Simulation summary

Task: estimate the AM05 result for Ag substituting for Cd (site 2 of 2) in MgCd2Te3 (Cc) (1 in 12).
Answer: calculated largest energy gap near the Fermi level 1.262 eV and calculated HOMO-LUMO energy gap ΔE_HL 0.000 eV

Q: What does hybrid DFT (HSE06) give for a (010)-oriented Co2O7V2 surface (C2/m, #12) (thickness t = 8.5 Å)?
A: The VBM depth below vacuum is 7.2 eV.

Q: What does hybrid DFT (HSE06) give for In substituting for Al (In_Al) (site 7 of 7) in Al7As5Sb2 (R3m, #160) (on 1 of 21 sublattice sites)?
A: The calculated HOMO-LUMO energy gap ΔE_HL is 1.168 eV.

Task: estimate the HISS+SOC result for neutral antisite In on the Ga sublattice (In_Ga) (site 2 of 3) in ordered In0.5Ga0.375Al0.125Sb (Cm, #8) (32-atom supercell).
Answer: calculated largest energy gap near the Fermi level 0.310 eV and calculated HOMO-LUMO energy gap ΔE_HL 0.310 eV

Task: estimate the r²SCAN+SOC result for Ag substituting for Mg (Ag_Mg) in MgSb2Zr (P-3m1, #164) (on 1 of 9 sublattice sites).
Answer: substitution energy E_sub 1.1 eV

Q: What does DFT (r2SCAN) give for AlMgY (P-62m, #189)?
A: The calculated bandgap energy is 0.0 eV.

Q: What does r²SCAN+SOC give for a (100)-oriented PtRhTiZn surface (I-4m2, #119) (thickness t = 6.0 Å)?
A: The average DOS within approximately ±0.2 eV of the Fermi level is 0.764 states/eV per atom.

Task: estimate the DFT-PBEsol result for BCaCo2P (I4mm, #107) (remark: without LO-TO splitting).
Answer: maximum zone-center phonon frequency (no LO-TO splitting) 535 cm-1